First-principles data

LAK on r2SCAN geometries predicts that an O atom (bonded to 2 In and 2 Ga; 3.53 Å from the defect) at interstitial H (charge +1; as a hydroxyl; nearest metals Ga at 2.3 Å, In at 2.5 Å, Ga at 2.7 Å, Ga at 2.8 Å and In at 3.1 Å) in a-InGaO (In:Ga = 1:2) (remark: such values missed their lab check; a learned potential made the glass) has a quadrupole coupling C_Q of ¹⁷O of -2.67 MHz. r2SCAN+rVV10 gives the reaction La-O + HF → La-F + H-O of one molecule with one La-O bond in a-La₂Si₂O₇ (at one 2.45 Å bond picked as typical, with the attacked La bonded to 7 O, and the leaving O to 1 Si and 2 La at angles of 97° and 145° to the bond) (remark: a learned potential made the glass; other bonds change too; the molecule falls apart with no barrier) a zero-point correction to the reaction energy (from the free gas and the empty glass) of 0.10 eV. B2GP-PLYP-D3(BJ)//ωB97X-D3(BJ) predicts that the gas-phase dissociation HfCpBr → HfBr + Cp (remark: not checked against measurements; a ground state's spin is unsure; spin-contaminated) has a bond dissociation energy at 0 K of 4.80 eV. HISS predicts that O vacancy in the vicinity of the a-In₂O₃/a-HfO₂ interface (2.6 Å into the amorphous In2O3 from interface 2, total charge 0, reaction: the O vacancy + H2 → 2 H on its cations) (remark: one path at one site in one model; may include a change elsewhere in the stack; not checked against measurements) has a reverse barrier of 1.54 eV. CCSD(T)//PBE0-D3(BJ) predicts that the gas-phase reaction TiCl4 + NH3 → TiCl3(NH2) + HCl (remark: not checked against measurements; the barrier from the reactants' complex may be much higher) has an activation enthalpy at 298 K (one step, from separated reactants) of 82.2 kJ/mol. DFT-PBEsol predicts that TiO₂:Al,H (rutile, 1 Al_Ti + 1 H_i in 8 f.u.) (lowest arrangement found, (101) film clamped to the lattice of RuO2, space group P1, the ideal rutile cell's axes, single domain at 0 K and fixed strain) (remark: the same calculation in r2SCAN+rVV10 missed its lab check; for one orientation of the dopants; undoped rutile TiO2 comes out much too soft) has a mean static permittivity of 131, a static permittivity normal to the film of 157, a static permittivity along a of 145, a static permittivity along b of 92.7 and a static permittivity along c of 155. r2SCAN+rVV10 gives the reaction Si-O + NH3 → Si-NH2 + H-O of one molecule with one Si-O bond in a-SiO₂ (at one 1.63 Å bond picked as typical, with the attacked Si bonded to 4 O, and the leaving O to 2 Si at an angle of 125° to the bond, in the product) (remark: a learned potential made the glass; other bonds change too) a distance from the attacked Si to the leaving O of 2.69 Å, a distance from the attacked Si to the molecule's N of 1.77 Å, a distance from the molecule's N to the transferred H of 3.21 Å and a distance from the leaving O to the transferred H of 0.97 Å. ωB97M-V//r2SCAN+rVV10 predicts that the reaction Al* + 3 F* + Hhfac(g) → Al vacancy + AlF2(hfac)(g) + HF(g) at a top Al atom (originally bonded to 2 O and 2 F) on amorphous Al₂O₃ film surface carrying 7.2 fluorine atoms per nm² (1.11 nm² cell) (remark: r2SCAN+rVV10 missed its lab check on which materials etch; one patch of a glass that a learned potential made; the surface is metastable, as it has a lower form) has an overall reaction energy per atom removed of 2.23 eV. detailed balance with unit sticking on RPBE//rev-vdW-DF2 gives Al(hfac)Cl2 adsorbed on Al-terminated θ-CuAl2(001) (hfac: hexafluoroacetylacetonate) (remark: the same calculation in rev-vdW-DF2 missed its lab check on binding energies) a log10 of the desorption rate constant in s⁻¹ (200 °C) of 11.0, a log10 of the desorption rate constant in s⁻¹ (300 °C) of 12.4 and a log10 of the desorption rate constant in s⁻¹ (400 °C) of 13.3. DFT (r2SCAN) predicts that a V_O in an a-SiO₂ stack with Ru(0001) electrodes on both sides and 1.1 excess O/nm² (6.4 Å from the electrode's outer plane at interface 2, in the amorphous SiO2, at a site bonded to 2 Si, 10.5×10¹³ per cm²) (remark: one site in one model) has a charge state at the electrode's Fermi level of 0.00 e, a number of Bader electrons that the electrode gains from the defect of 0.00 and a shortest distance across the vacancy, Si-Si of 2.35 Å. ωB97M-V/SMD//B3LYP-D4 gives the aqueous-phase scission of the Si-C linkage by HF with H₃O⁺ in the Si(OH)₃-CH₃ cluster representing a low-κ organosilicate dielectric (3 further explicit waters, etchant at 1 mol/L, its parts already together, associative path) (remark: this method missed its lab check) a gas-phase electronic part of the Gibbs energy barrier at 25 °C of 53.2 kJ/mol, a continuum solvation part of the Gibbs energy barrier at 25 °C of 36.6 kJ/mol, a zero-point part of the Gibbs energy barrier at 25 °C of 11.2 kJ/mol, a thermal enthalpy part of the Gibbs energy barrier at 25 °C of -2.9 kJ/mol and an entropic (-TΔS) part of the Gibbs energy barrier at 25 °C of 59.7 kJ/mol. HISS + one-dimensional multiphonon theory with HSE06 coupling gives platinum at the hafnium position in monoclinic ordered Hf₀.₅Zr₀.₅O₂ (Pc, No. 7) (net spin 1 μB at charge -1 and 0 μB at charge -2, in a metastable form at charge -1) (remark: the host also self-traps holes; from an extrapolated curve; other routes probably dominate; near or past the s-wave limit, so it only shows fast capture; depends on where the coupling is taken; such values missed their lab check badly, and real capture can be far faster) a direct multiphonon capture cross-section at 300 K (hole capture at charge -2) of 7.1e-19 cm². r2SCAN+rVV10 gives the C/Ir(111) adsorption system (θ_C = 1/4 ML) (remark: the added element's arrangement is assumed) a d-band centre of top-layer Ir relative to the Fermi level of -2.41 eV. transition-state theory on rev-vdW-DF2//r2SCAN+rVV10 gives the reaction HfCl4 → HfCl3* + Cl* at a full inhibitor layer of trichloro(propyl)silane (bound by Si(nPr)Cl3 → SiC3H7Cl* + 2 Cl*; 1.3 per nm²), less one molecule per cell, on clean Ru(0001) (1.57 nm² cell, gas at 10 Pa) (remark: not checked against measurements; an unconfirmed saddle; the inhibitors move aside, over an unknown barrier; with estimated vibrations) a Arrhenius activation energy of the reaction from the adsorbed state (250 °C) of 0.19 eV, a log10 of the rate constant of the reaction from the adsorbed state in s⁻¹ (250 °C) of 11.3, a log10 of the reverse rate constant in s⁻¹ (250 °C) of 11.3 and a log10 of the forward rate per site in s⁻¹, ignoring the reverse reaction (250 °C) of 4.1. harmonic transition-state theory on RPBE//rev-vdW-DF2 gives the reaction AlH(CH3)F* → AlHF* + CH3* on Al-terminated γ-TiAl(110) a log10 of the forward rate constant in s⁻¹ (200 °C) of 4.9, a log10 of the forward rate constant in s⁻¹ (300 °C) of 6.3, a log10 of the forward rate constant in s⁻¹ (400 °C) of 7.3, a log10 of the backward rate constant in s⁻¹ (300 °C, per site at unit coverages) of 9.2 and a log10 of the reaction probability per collision from the gas (300 °C) of -0.7. vdW-DF2 predicts that NH₃ adsorbed on the bare (110) facet of W (coverage 0.88 per nm², intact) has a shortest bond from adsorbate N to surface W of 2.37 Å. RPBE//rev-vdW-DF2 predicts that the dissociation of adsorbed SiH₂Cl into adsorbed SiH₂ and Cl on Ni/Si-terminated NiSi(010) (b < a < c setting) has an activation barrier from the adsorbed reactant of 0.11 eV. ωB97M-V//ωB97X-D3(BJ) gives electron-impact cracking of HfCl₃I gas to HfCl₂I⁺ + Cl + 2e⁻ (remark: not checked against measurements) a thermochemical threshold energy at 0 K of 12.85 eV. DFT (LDA) predicts that monoclinic (P21/c) Hf0.5Zr0.5O2 with Ga on 12.5% of the cation sites and compensating vacancies on 3.12% of the O sites (clamped to the polar phase's (001) plane at -2% biaxial strain, in its own lowest orientation, one quasi-random Hf14Zr14Ga4O62 cell) (remark: not checked against measurements) has a shortest edge of the pseudocubic cell of 4.875 Å, a middle edge of the pseudocubic cell of 5.088 Å and a longest edge of the pseudocubic cell of 5.303 Å. r2SCAN+rVV10 predicts that a shorted capacitor of polar (Pca21) Hf0.5Zr0.5O2 (001) between Ti-ended TiN(111) electrodes (8 cation planes thick, ordered alloy, rock-salt TiN strained to fit the film, abrupt single-domain model, polarization counted from cubic fluorite, with 1/6 O added for each outermost cation at its top interface, polarized toward the top interface) (remark: not checked against measurements) has an out-of-plane polarization in the film's middle as a share of the bulk's of 97 %. PBE0-D3(BJ)/SMD//B3LYP-D4 gives the wet-etch step in which aqueous HF₂⁻ with NH₄⁺ cleaves the Ge-Ge bond of GeH₂(GeH₃)-GeH₃ (cluster model of Ge) (3 further explicit waters, etchant at 1 mol/L, its parts already together, an alternative to the lowest path found, direct path with no adduct) (remark: this method missed its lab check; rough, as a constrained structure stands in for a saddle; ωB97M-V's barriers for Ge and SiGe are far above those from measured etch rates) a Gibbs energy barrier at 25 °C (largest rise from the reactants or any minimum reached first) of 163.4 kJ/mol. PBEsol on rescaled r2SCAN geometries gives an oxygen interstitial defect in hexagonal Ti (titanium) (P6₃/mmc, No. 194) (most stable site, O next to 6 Ti, O taken from O2 gas) (remark: the same calculation in r2SCAN missed its lab check on heats of solution) a solution energy (without zero-point energy) of -5.84 eV and a solution energy (with zero-point energy from r2SCAN) of -5.80 eV. DFT (r2SCAN) predicts that a Zn atom (bonded to 3 O and 1 H; to 3 O without the defect; 1.83 Å from the defect) at interstitial H (charge -1; as H on metal; nearest metals Ga at 1.7 Å, Zn at 1.8 Å, Ga at 3.1 Å, In at 3.4 Å and In at 3.5 Å) in amorphous InGaZnO4 of low density (4.75 g/cm³) (remark: such values missed their lab check; a learned potential made the glass; usually not the lowest form at this charge; the sign means little, as η is near 1) has a quadrupole coupling C_Q of ⁶⁷Zn of 49.2 MHz and a field-gradient asymmetry η of 0.90. LAK on r2SCAN geometries predicts that an In atom (bonded to 6 O; 3.86 Å from the defect) at an O vacancy holding two H (charge +2; as one H on metal and a hydroxyl; the missing O was bonded to 1 In, 1 Ga and 1 Zn; nearest metals Ga at 1.8 Å, Zn at 2.1 Å, In at 2.1 Å, Ga at 3.0 Å and Zn at 3.6 Å) in amorphous indium gallium zinc oxide with an atomic ratio of In:Ga:Zn = 2:1:1 (remark: such values missed their lab check, which had only other elements; a learned potential made the glass; includes a lasting rearrangement of the glass) has a quadrupole coupling C_Q of ¹¹⁵In of 222 MHz. DFT (r2SCAN) gives HfO₂ (polar orthorhombic Pca2₁) doped with Er on 6.25% of the cation sublattice and charge-balanced by vacancies on 1.56% of O sites (stress-free, one quasi-random Hf30Er2O63 cell) (remark: not checked against measurements) a lattice constant a of 5.260 Å, a lattice constant b of 5.044 Å and a lattice constant c of 5.087 Å. TASK gives interstitial H near the interface of SiO2 on the polar faces of 4H-SiC (4.1 Å into the amorphous SiO2 from interface 2, the C face, (000-1), of 4H-SiC against SiO2, bonded to 1 O at charge +1, bonded to 1 Si at charge -1) (remark: one site in one model; shallow levels aren't counted) a stable charge with the Fermi level at the VBM of 4H-SiC of 1 e and a stable charge with the Fermi level at the CBM of 4H-SiC of -1 e. optB88-vdW//rev-vdW-DF2 predicts that the elementary step CHNH* → CNH* + H* on Si-terminated MoSi₂(10-11) (hexagonal phase) (remark: not checked against measurements) has a reaction energy (each species adsorbed separately) of 0.42 eV. CCSD(T)//ωB97X-D3(BJ) gives the gas-phase dissociative electron attachment e⁻ + TaCl(OEt) → Ta(OEt) + Cl⁻ (remark: not checked against measurements; a ground state's spin is unsure; spin-contaminated) a thermochemical threshold energy at 0 K of 1.79 eV. r2SCAN with HSE06 band edges gives a ruthenium interstitial defect in orthorhombic HfO₂ (hafnium oxide) (Pca2₁, No. 29) (in the growth that favours it most, with chemical potentials relative to the elements of 0 eV for Ru) (remark: a lower state may be missing; the defect may not keep this charge in a larger cell; an unsure finite-size correction; not checked against measurements) a formation energy with Fermi level at valence band top (charge +6) of -3.40 eV. r2SCAN+rVV10 gives the reaction HfCp(NMe2)3 → Hf(C5H5)(NMe2)2* + NMe2* (HfCp(NMe2)3 = (cyclopentadienyl)tris(dimethylamido)hafnium) at a full inhibitor layer of methanesulfonic acid (bound by MeSO3H → CH3SO3* + ½ H2; 5.4 per nm²), less one molecule per cell, on bare Cu(111) (1.48 nm² cell) (remark: an unconfirmed saddle; the inhibitors move aside, over an unknown barrier; the reference layer relaxed to a lower form) a reacting Hf-N distance at the transition state of 3.21 Å, a reacting Hf-Cu distance at the transition state of 3.38 Å and a reacting N-Cu distance at the transition state of 2.56 Å. DFT (r2SCAN) gives rhombohedral (R3m) InGaZnO₄ in which 4% of the Ga is replaced by Zr ([Zr] = 4.9×10²⁰ cm⁻³) (crystal with Ga and Zn in separate layers, periodic array of neutral dopants, at the undoped r2SCAN lattice, no spin-orbit coupling) (remark: the same calculation in HSE06 missed its lab check) an optical effective mass along c (undoped host with as many electrons in rigid bands) of 0.355 m_e and an optical effective mass perpendicular to c (undoped host with as many electrons in rigid bands) of 0.354 m_e. a collision-limit estimate on CCSD(T)//PBE0-D3(BJ) gives the gas-phase reaction HfI → Hf + I (remark: not checked against measurements; spin-orbit coupling is treated only roughly) a log10 of an upper bound on the high-pressure rate constant in s⁻¹ (200 °C) of -20.1, a log10 of an upper bound on the high-pressure rate constant in s⁻¹ (300 °C) of -14.1 and a log10 of an upper bound on the high-pressure rate constant in s⁻¹ (400 °C) of -9.9.